First-principles data

Within LC-ωPBE-D3(BJ)/SMD//B3LYP-D4, the aqueous cleavage of the Si-Ge bond of SiF3-Ge(SiH3)3 (a cluster model of SiGe) by OH⁻ (3 further explicit waters, etchant at 1 mol/L, associative path) (remark: this method missed its lab check; the change with temperature is unreliable; rough, as its top isn't a saddle; ωB97M-V's barriers for Ge and SiGe are far above those from measured etch rates) is found to have a log10 of the Eyring rate constant per bond (s⁻¹) at 80 °C and 1 M etchant of 5.7. H3O⁺-mediated hydrolytic cleavage of the Si–Si bond in the silicon model cluster SiH2(OH)-SiH3 in aqueous acid (3 further explicit waters, etchant at 1 mol/L, direct path with no adduct) was studied in DLPNO-CCSD(T)/CBS//B3LYP-D4 plus ωB97M-V/SMD solvation (remark: this method missed its lab check; the change with temperature is unreliable; probably too high, as the hydronium must stay beside the bond), where its log10 of the Eyring rate constant per bond (s⁻¹) at 80 °C and 1 M etchant equals -12.9 and its log10 of the Eyring rate constant per bond (s⁻¹) at 160 °C and 1 M etchant equals -10.0. the aqueous Si(OH)3-CH2SiH3 + HF reaction (Si-C cleavage, SiC or SiCO cluster model) (6 further explicit waters, etchant at 1 mol/L, dissociative path) was studied in r²SCAN-D4/SMD//B3LYP-D4 (remark: this method missed its lab check; the change with temperature is unreliable), where its log10 of the Eyring rate constant per bond (s⁻¹) at 80 °C and 1 M etchant equals -9.2. the reaction of HF with In(OH)2(H2O)–NHIn(OH)2(H2O) (model compound for InN) that cleaves the In–N linkage in aqueous solution (3 further explicit waters, etchant at 1 mol/L, a path on which the metal first binds the new group) was studied in r²SCAN-D4/SMD//B3LYP-D4 (remark: this method missed its lab check; the change with temperature is unreliable; the metal has fewer neighbors than in many solids, so may react far more easily than its film; the metal may hold too few waters; ωB97M-V's barriers on metals are below measured ones; forms with a further bridge, which can be much lower, were left out), where its log10 of the Eyring rate constant per bond (s⁻¹) at 80 °C and 1 M etchant equals 4.8. the reaction of HfF3-NH2 (a model cluster for the oxidized hafnium nitride surface) with H2O2 in water that breaks the Hf–N bond without O–O cleavage (3 further explicit waters, etchant at 1 mol/L, a path on which the metal first binds the new group) was studied in ωB97M-V/C-PCM//B3LYP-D4 (remark: this method missed its lab check; the change with temperature is unreliable; the metal has fewer neighbors than in many solids, so may react far more easily than its film; the metal may hold too few waters; ωB97M-V's barriers on metals are below measured ones), where its log10 of the Eyring rate constant per bond (s⁻¹) at 80 °C and 1 M etchant equals 6.4. Within PBE0-D3(BJ)/SMD//B3LYP-D4, the reaction SiH(OSiH3)2-SiH3 + NH2O⁻ (Si-Si cleavage, aqueous, Si native oxide cluster model) (3 further explicit waters, etchant at 1 mol/L, associative path) (remark: this method missed its lab check; the change with temperature is unreliable) is found to have a log10 of the Eyring rate constant per bond (s⁻¹) at 80 °C and 1 M etchant of 6.4. the reaction of H3PO4 with Ge(OH)3–OGe(OH)3 (model compound for GeO2) that cleaves the Ge–O linkage in aqueous solution (4 further explicit waters, etchant at 1 mol/L, associative path) was studied in PBE0-D3(BJ)/SMD//B3LYP-D4 (remark: this method missed its lab check; the change with temperature is unreliable), where its log10 of the Eyring rate constant per bond (s⁻¹) at 80 °C and 1 M etchant equals 6.6 and its log10 of the Eyring rate constant per bond (s⁻¹) at 160 °C and 1 M etchant equals 5.3. the aqueous-phase Si–N bond cleavage of Si(SiH3)3–NHSiH3 (Si-rich nitride cluster) by H3PO4 (3 further explicit waters, etchant at 1 mol/L, direct path with no adduct) was studied in ωB97M-V/C-PCM//B3LYP-D4 (remark: this method missed its lab check; the change with temperature is unreliable; rough, as its top isn't a saddle; ωB97M-V's Si-N barriers are far below those from measured etch rates), where its log10 of the Eyring rate constant per bond (s⁻¹) at 80 °C and 1 M etchant equals 0.2 and its log10 of the Eyring rate constant per bond (s⁻¹) at 160 °C and 1 M etchant equals 0.7.